Computed values

formula	space group	case	functional	remark	result
cubic Y2O3	#206	(Ca_Y–Al_Y) defect complex, charge -1, on the Y site with 6 O at 2.25 to 2.33 Å, atom: Ca with 6 O at 2.28 to 2.57 Å, part of the defect	r2SCAN ΔSCF	such values missed their lab check, which had only other elements	Ca 2p core-level shift with respect to Ca_Y in the -1 charge state 0.23 eV; initial-state contribution to the Ca 2p core-level shift relative to substitutional Ca on the Y site in charge state -1 0.27 eV; final-state contribution to the Ca 2p core-level shift relative to Ca on the Y site in charge state -1 -0.04 eV
CaF2	#225	(F_i–La_Ca) defect complex, charge 0, atom: Ca with 9 F at 2.34 to 2.67 Å, 2.7 Å from the defect	PBEsol ΔSCF on r2SCAN geometries	such values missed their lab check, which had only other elements	Ca 2p core-level shift relative to the perfect crystal 0.13 eV